DFT results

(0001)-oriented wurtzite Al₀.₆₇Sc₀.₃₃N between shorted (110)-oriented molybdenum electrodes, 8 cation planes thick, ordered alloy with zigzag chains of the rarer cation, at +1% biaxial strain, bcc Mo strained to fit the film, abrupt single-domain model, planes counted from the interface that the polarization points away from by r²SCAN+rVV10 (remark: not checked against measurements) -> mean cation Bader charge in cation plane 7 2.22 e, mean cation Bader charge in cation plane 8 2.05 e
β-gallium oxide (C2/m), Sn_Ga–Be_Ga pair, charge +1, spin 1/2, on the Ga site with 4 O at a mean 1.84 Å and the Ga site with 6 O at a mean 2.00 Å, about Cs symmetry, nucleus: O with 1 Be at 1.59 Å and 2 Ga at 1.83 to 1.94 Å, 2.68 Å from the atom with the most spin, mean of 2 alike by HSE -> principal ¹⁷O hyperfine value (smallest in size) 1.08 MHz, principal ¹⁷O hyperfine value (middle in size) 1.24 MHz, principal ¹⁷O hyperfine value (largest in size) -11.8 MHz, core-polarization part of the isotropic ¹⁷O hyperfine coupling 3.37 MHz